Calculated properties

Compound & System & Theory & Remark & Isotropic ⁶⁹Ga hyperfine coupling a [MHz] & Axial ⁶⁹Ga hyperfine coupling b (A∥ = a + 2b) [MHz] \\
\hline
beta-Ga2O3 & Ca_Ga–Hf_Ga pair, charge +1, spin 1/2, on the Ga site with 6 O at a mean 2.00 Å and the Ga site with 6 O at a mean 2.00 Å, about C1 symmetry, nucleus: Ga with 6 O at 1.93 to 2.07 Å, 2.07 Å from the atom with the most spin & DD-PBE0 on HSE06 geometries & the isotropic part lacks core polarization & -43.2 & -0.60 \\
GaN & Re_Ga, charge +3, spin 1/2, about Cs symmetry, nucleus: Ga with 4 N at 1.91 to 2.09 Å, 3.29 Å from the atom with the most spin & DD-PBE0 on HSE06 geometries & the isotropic part lacks core polarization & 5.59 & 0.53 \\
GaAs & As_Ga–Be_Ga pair, charge 0, spin 1/2, about Cs symmetry, nucleus: Ga with 4 As at 2.45 to 2.46 Å, 14.16 Å from the atom with the most spin & PBEsol on HSE06 geometries & the isotropic part lacks core polarization & 43.5 & -0.57 \\